Computed values

Compound	Symmetry	System	Theory	Remark	Result
Cl-atom loss on electron ionization of gaseous SbH2Cl (products: SbH2⁺ + Cl + 2 e⁻)	-	-	r²SCAN-D4//ωB97X-D3(BJ)	not checked against measurements	thermochemical threshold at 0 K 12.07 eV
GaN:Si (P63mc, [Si] = 1.2×10²¹ cm⁻³, 2.78% of N sites)	-	periodically repeated neutral dopants, lattice constants fixed at the undoped r2SCAN values, no SOC	HSE06 on r²SCAN geometries	not checked against measurements	calculated EC − EV of the undoped host 3.199 eV
gaseous methoxytrimethylsilane (SiMe3(OMe))	-	O atom (bonded to C and Si), free gas-phase molecule	r²SCAN ΔSCF on r²SCAN+rVV10 geometries	-	O 1s core ionization energy (vacuum-level reference, calibrated using one measured peak) 537.58 eV; O 1s chemical shift referenced to the oxygen atom bonded to 2 H in the free H2O molecule -2.32 eV; initial-state part of BE(O 1s) − BE(1s of O bonded to 2 H in H2O gas) -0.59 eV; final-state component ΔE_final of the O 1s shift from O bonded to 2 H in H2O gas -1.73 eV
gas-phase dissociative electron attachment e⁻ + PdCp(allyl) → PdCp⁻ (rearranged) + allyl	-	-	ωB97M-V//ωB97X-D3(BJ)	not checked against measurements	thermochemical threshold at 0 K 1.58 eV
freestanding (111)-oriented film of cubic ZrO2 (P-43m, 3 cation layers thick)	-	adsorbate-free, no symmetry breaking allowed	r²SCAN on r²SCAN+rVV10 geometries	not checked against measurements	total energy of the corresponding bulk phase relative to the bulk m-phase (P21/c) 112.2 meV per cation
gas-phase reaction Hf(N(CH3)2)3Cp + Si(NH2)4 → Hf(NHSi(NH2)3)(N(CH3)2)2Cp + HN(CH3)2	-	second reactant: a molecular model of an amino group; surface modeled: silicon nitride	ωB97M-V//ωB97X-D3(BJ)	another of the model's groups binds in the highest saddle, which may lie too low	κ_Eckart (highest TS, 100 °C) 1.1; κ_Eckart (highest TS, 200 °C) 1; κ_Eckart (highest TS, 300 °C) 1; κ_Eckart (highest TS, 400 °C) 1
Ge in place of one Rh atom in the top plane of the Rh(110) surface	-	-	r²SCAN+rVV10 on rescaled rev-vdW-DF2 geometries	the same calculation in rev-vdW-DF2 missed its lab check on pure metals	substitution energy E_sub (Ge on the Rh site, elemental solid reference states) -2.21 eV; segregation energy ΔE_seg referenced to a like site 5.2 Å beneath the surface (negative values favour this site) -1.33 eV
dissociation step *CCCCC → *CCCC + *C on the Si-terminated (10-12) facet of TaSi2	-	-	harmonic transition-state theory on r²SCAN+rVV10//rev-vdW-DF2	the same calculation in rev-vdW-DF2 missed its lab check on barriers; the surface itself rearranges	log10 of the forward rate constant in s⁻¹ at 200 °C -1.0; log10 of the forward rate constant in s⁻¹ at 300 °C 1.5; log10 of the forward rate constant in s⁻¹ at 400 °C 3.2; 300 °C reverse rate constant per site at unit coverages, log10(k/s⁻¹) -2.8
the reaction CHCHCHC(CH)CHC* + O* → CCHCHC(CH)CHC* + OH* on Ru(0001)	-	-	optB88-vdW//rev-vdW-DF2	not checked against measurements	surface reaction energy ΔE, each adsorbate in its own cell 0.38 eV
diamond cubic silicon	Fd-3m	substitutional tellurium (Te(Si)), ground-state configuration in each charge state	DD-r²SCAN	-	triply degenerate eigenvalue of the elastic dipole tensor (q = +1, EF = Ev, > 0 for dilatation of the crystal) 7.8 eV
bulk SnF4	I4/mmm	etch reaction SnF4(s) + NH3(g) → SnF4(NH3)(g)	HSE06-D3(BJ)//r²SCAN+rVV10	only r2SCAN+rVV10 has a lab check's verdict	overall energy of reaction per atom etched 0.47 eV
thermal ALD, film: WSi2, starting surface: tetragonal WSi2(112), Si-terminated, pulse sequence: W(CO)6, SiH2Cl2	-	doses: 10 Pa for 2 s then 100 Pa for 10 s, with 5 s purges	a mean-field microkinetic model on rev-vdW-DF2 (worse than guessing on published processes)	this model missed its lab check; growth from the precursor alone may be false; the model has no sink for the precursor's carbon, so any that stays limits growth; unlimited, CVD-like growth from an endless supply of gas, off the film's composition, with solid WC favoured	net growth per cycle (GPC) of Si at 300 °C 0.016 atoms/nm²; net growth per cycle (GPC) of W at 300 °C 3.4 atoms/nm²